At the r²SCAN level, S₆Sn₂TiV₂ in No. 12 shows a K0 of 56 GPa.
According to r²SCAN+rVV10, C₁₀H₁₆O₁₀Zn in No. 2 has a m*_DOS (electrons) of 3.7 mₑ, a Nc at 300 K of 1.8e+20 per cm³, a CB1–CB2 separation of 1.06 eV, an effective mass of holes of 6.6 mₑ, a valence-band density-of-states effective mass of 6.4 mₑ and an effective density of states at the valence band edge at 300 K of 4e+20 per cm³.
At the r²SCAN+U level, AgCl₆Li₂Mn in No. 1 shows an Ag 4d partial density of states at the Fermi level per eV per Ag atom of 0.36, a Mn 3d partial density of states at the Fermi level per eV per Mn atom of 0.19 and a Cl 3p partial density of states at the Fermi level per eV per Cl atom of 0.15.
At the HSE06 level, CaCl₆CoNa₂ in No. 146 shows a calculated minimum direct energy gap of 4.68 eV.
According to r²SCAN+rVV10, C11H18O3S2 in C2 has an elastic constant C11 of 21.5 GPa, an elastic constant C12 of 6.2 GPa, an elastic constant C13 of 7.5 GPa, an elastic constant C22 of 24.2 GPa, an elastic constant C23 of 5.4 GPa and an elastic constant C33 of 18.0 GPa.
At the r²SCAN level, RuScZn in No. 74 shows a volume magnetization μ0M of 0.10 T and a degree of spin polarisation at the Fermi energy of 7 %.
At the r²SCAN level, Mg3Rh2Si in Fd-3m shows an interband contribution to ε2 at 0.5 eV of 60, an interband contribution to ε2 at 0.75 eV of 34, an interband contribution to ε2 at 1 eV of 29, an interband contribution to ε2 at 1.25 eV of 24, an interband contribution to ε2 at 1.5 eV of 23 and an interband contribution to ε2 at 2 eV of 23.
At the r²SCAN level, Ga₃Sr₄Zn in No. 44 shows a width of the photon-energy range with hyperbolic dispersion of 0.00 eV and an average interband ε₂ between 800 and 2500 nm of 22.